Simulation summary

We ran PBEsol on H substituting for O in GeSiN2O in Cc (1 in 6) (remark: doubtful) and found that its energy of substitution is 5.03 eV.